{"compound": "wurtzite Al0.67Sc0.33N(0001) grown on W(110) and capped with Al(111), under short-circuit conditions", "system": "8 cation planes thick, ordered alloy with zigzag chains of the rarer cation, bcc W and fcc Al strained to fit the film, abrupt single-domain model, at the bottom electrode", "method": "RPBE on r2SCAN+rVV10 geometries", "remark": "the same calculation in r2SCAN+rVV10 missed its lab check; an electrode reconstructed; includes any change in the interface's bonding", "ΔφBn on switching P from pointing toward the electrode to pointing away from it [eV]": -0.56}